CaCuGa₂Ge (I4mm, No. 107)
functional: DFT (r2SCAN)
N(E) within ~0.2 eV of EF: 0.202 states/eV per atom
free-carrier plasma energy averaged over all directions: 5.294 eV
free-carrier plasma energy in the ab plane: 6.162 eV
ħω_p,c: 2.851 eV
directionally averaged resistivity–mean free path product: 18.20 10⁻¹⁶ Ω m²
product of resistivity and electron mean free path in the ab plane: 13.56 10⁻¹⁶ Ω m²

Ti3Ir (Immm)
functional: MACE-MPA-0 (machine-learned potential)
E_f: -0.6 eV/atom

Ti₂MoCu (P4/mmm, No. 123)
functional: TM
mean atomic volume: 15 Å³/atom

V4AuGa (Cmmm)
functional: DFT (PBEsol)
remark: without LO-TO splitting
maximum zone-center phonon frequency (no LO-TO splitting): 277 1/cm

Sr₂CrNbO₆ (C2/m, No. 12)
functional: DFT (r2SCAN)
remark: not the ground state
mean atomic volume: 12 Å³/atom

KLi2As (R3m)
functional: DFT (PBEsol)
min. optical phonon freq. at Γ (imag. as negative): 60.23 1/cm

CdSnZn2Te4 (I-4)
functional: PET-OMAD-S (machine-learned potential)
remark: without LO-TO splitting
maximum zone-center phonon frequency (no LO-TO splitting): 180 1/cm

Ba₂LaPt₃Sn₃ (R32, No. 155)
functional: LAK
remark: doubtful: the cell and its end members may not have kept one structure
energy relative to the composition-weighted average of BaPtSn and LaPtSn in their P-6m2 forms: 38.25 meV per atom

Zr₂PdNi₃In₂ (P-4m2, No. 115)
functional: MACE-MPA-0 (machine-learned potential)
min. optical phonon freq. at Γ (imag. as negative): 18.54 1/cm

O (Cmme)
functional: rVV10
remark: doubtful: it relaxed to a cell whose proportions differ from the given one's by over 8%; without LO-TO splitting
maximum zone-center phonon frequency (no LO-TO splitting): 1490 1/cm

Cd2Hg2SSeTe2 (Cmm2)
functional: revTPSS
remark: doubtful: it includes the strain energy of another functional's geometry
E_f: -0.3 eV/atom

V2Ru3Zn (P4/mmm)
functional: AM05
E_f: -0.3 eV/atom